DFT results

[transition-state theory on optB88-vdW//r2SCAN+rVV10] OH-terminated amorphous SiO2 (4.1 OH nm⁻²), reaction [C7H17NO2Si]H* + Ru(EtCp)2 → [C7H17NO2Si]Ru(EtCp)* + EtCpH (Ru(EtCp)2 = bis(ethylcyclopentadienyl)ruthenium) at a full inhibitor layer of (3-aminopropyl)triethoxysilane (bound by APTES + H* → SiC7H18NO2* + C2H6O; 1.4 per nm²), 1.45 nm² cell, gas at 10 Pa (remark: not checked against measurements; an unconfirmed saddle; one patch of a glass that a learned potential made; the slab has a lower form; with estimated vibrations): lg(k/s⁻¹) for the reaction starting from the adsorbed state, 250 °C = -12.0